Computed values

Q: What does r2SCAN+rVV10 give for GaEt3 adsorbed on Si(110), with one H on each top Si atom (coverage 0.80 per nm², intact)?
A: The min. nonbonded d(Ga···H), Ga in adsorbate, H in surface is 2.41 angstrom.

Q: What does r2SCAN give for diffusion of the Zr_Y-V_Y complex in C-type Y₂O₃ (path: the lowest for long-range travel, charge -2) (remark: not checked against measurements)?
A: The migration energy barrier is 3.38 eV.

Task: estimate the PBEsol on HSE06 geometries result for substitutional Sc on the Sn site in rutile SnO₂ (charge 0, spin 1/2, about Cs symmetry, nucleus: Sc with 6 O at 2.02 to 2.26 Å, part of the defect, 2.26 Å from the atom with the most spin) (remark: not checked against measurements).
Answer: e²qQ/h of ⁴⁵Sc -17.9 MHz

Task: estimate the LAK on r2SCAN geometries result for ZnSe (space group F-43m) doped with 3.4×10²⁰ cm⁻³ Al occupying 1.56% of the Zn sublattice (periodic array of neutral dopants, at the undoped r2SCAN lattice, no spin-orbit coupling) (remark: the same calculation in HSE06 missed its lab check).
Answer: EF − EV 3.106 eV, doping-induced increase in optical bandgap 0.858 eV, optical (conductivity) effective mass of electrons 0.314 m_e and unscreened plasma frequency 1.23 eV

Q: What does CCSD(T)//ωB97X-D3(BJ) give for gaseous GaCl2(NEtMe) (name: dichloro(ethylmethylamido)gallium) (remark: not checked against measurements)?
A: The adiabatic IP is 8.38 eV, the adiabatic electron affinity (EA_a) is 1.12 eV and the vertical photodetachment energy of the anion is 2.25 eV.

Q: What does r2SCAN give for an O atom (of a hydroxyl; neighbours In at 2.21 Å (which has 5 O), In at 2.30 Å (5 O), In at 2.37 Å (6 O); H at 0.988 Å; 0.99 Å from the defect) at interstitial H (charge -1; as a hydroxyl; nearest metals In at 2.3 Å, In at 2.6 Å, In at 2.7 Å, In at 2.9 Å and In at 3.0 Å) in In₂O₃ (amorphous) (remark: such values missed their lab check; a learned potential made the glass; metals trap two of the electrons, and in HSE06 such forms are almost never as stable as charge +1; includes a lasting rearrangement of the glass)?
A: The ¹⁷O QCC (C_Q) is -6.07 MHz and the asymmetry parameter η of the electric field gradient tensor is 0.40.

Q: What does r2SCAN+rVV10 give for a shorted capacitor of polar (Pca21) Hf0.5Zr0.5O2 (111) between Pt(111) electrodes (6 cation planes thick, ordered alloy, fcc Pt strained to fit the film, abrupt single-domain model, polarization counted from cubic fluorite, with Nb in place of all the outermost cations and 1/2 O added for each outermost cation at its top interface, polarized away from the top interface) (remark: not checked against measurements; an electrode reconstructed)?
A: The out-of-plane polarization change ΔPz from cubic fluorite to the film-center structure at zero field is 34.9 μC cm⁻², the electric flux density at the center of the film is 36.5 μC cm⁻² and the out-of-plane strain at the film center relative to bulk with the same in-plane lattice parameters is 0.0 %.

Q: What does harmonic transition-state theory on optB88-vdW//rev-vdW-DF2 give for bond cleavage in CH₃CH₂OH* to yield CH₃CH₂O* and H* on Ru(0001) with an acetylacetonate adlayer of 2.5 ligands nm⁻² (1.59 nm² cell, acac: acetylacetonate) (remark: the same calculation in rev-vdW-DF2 missed its lab check on clean surfaces' barriers; an adsorbed state may be short-lived; the barrier may be too high, as the path starts above the reactants' lowest state)?
A: The base-10 logarithm of the per-site reverse rate constant in s⁻¹ at 300 °C and unit coverages is 1.8.